Task: estimate the rSCAN result for VPtSi (space group F-43m, cubic) (on the lattice of VCoSi).
Answer: net magnetic moment 0.32 μB per atom

Task: estimate the PBEsol result for LaScAl2O6 (space group I-42m, tetragonal).
Answer: lattice constant a 5.211 Å, lattice constant c 7.444 Å, density 5.485 g/cm³ and mean distance to the nearest neighbour 1.971 Å

Q: What does PBEsol give for InAl3O6 (space group R-3, rhombohedral)?
A: The density is 4.628 g/cm³, the mean distance to the nearest neighbour is 1.890 Å, the lattice constant a is 4.880 Å, the lattice constant c is 15.23 Å and the mean distance from the In site to its 6 nearest neighbours is 2.185 Å.

Task: estimate the MACE-MPA-0 (machine-learned potential) result for Al4HfZrC5 (space group R3m, rhombohedral).
Answer: elastic constant C44 103.6 GPa